Computed values

Compound & Space group & System & Functional & Remark & Anisotropic hyperfine constant b of ⁹³Nb (A∥ = a + 2b) [MHz] \\
\hline
monoclinic HfO$_{2}$ & - & complex of a substitutional Si impurity at the Hf site and a substitutional Nb impurity at the Hf site, charge 0, spin 1/2, about C1 symmetry, nucleus: Nb with 7 O at 2.01 to 2.27 Å, part of the defect and with the most spin & HSE06 & transition-metal guests' couplings missed their lab check; the orbital term is left out, and may be large & -105 \\
zinc-blende Si$_{0.5}$Ge$_{0.5}$ & F$\bar{4}$3m & substitutional Nb impurity at the Si site, an ordered alloy, charge 0, spin 1/2, about D2d symmetry, nucleus: Nb with 4 Ge at 2.54 Å, part of the defect and with the most spin & HSE06 & transition-metal guests' couplings missed their lab check; the orbital term is left out, and may be large & -69.1 \\